rhombohedral bismuth selenide (#166), palladium interstitial (Pdᵢ) by DD-RSH-CAM (remark: a lower state may be missing; this method missed its lab check on levels) -> zero phonon line (hole capture at charge 0) 0.56 eV, relaxation energy (hole capture at charge 0) 0.72 eV